{"formula": "tetragonal WPt₄Cu₃", "sg": "I4/mmm", "case": "(100) face, 9.7 Å film", "xc": "BEEF-vdW", "remark": "doubtful: it includes the strain energy of another functional's geometry", "surface formation energy [J/m²]": 1.97}
{"formula": "trigonal SrSn₂Se₃", "sg": "P3̄m1", "case": "(101̄0) face, 11.1 Å film", "xc": "PBEsol", "ionization energy [eV]": 4.83}
{"formula": "tetragonal Sc₂ZnAl", "sg": "P4/mmm", "xc": "PET-MAD-S 1.6 (machine-learned potential)", "atomic volume [Å³/atom]": 18.9}
{"formula": "Pd₄AgSn", "case": "slab model of the (100) surface, about 8 Å thick (on the ordered crystal's own axes), with Ni for the outermost Pd", "xc": "PBEsol", "WF [eV]": 4.47}